Compound & System & Method & Internuclear distance R(Ti–Si) of the additional bond between the two reactant fragments [Å] & MBO(Ti–Si) for the additional bond between reactants 1 and 2 & Internuclear distance R(Ti–H) of the additional bond between the two reactant fragments [Å] & MBO(Ti–H) for the additional bond between reactants 1 and 2 & Hirshfeld fragment charge (first reactant) [e] \\
\hline
reactant complex of the gas-phase reaction Ti(N(CH3)2)4 + cyclo[NHSiH2NHSiH2] → Ti(NHSiH2NHSiH2N(CH3)2)(N(CH3)2)3 & singlet; second reactant: a molecular model of a silazane ring of two Si; surface modeled: silicon nitride & ωB97X-D3(BJ) & 2.73 & 0.23 & 1.86 & 0.39 & 0.10 \\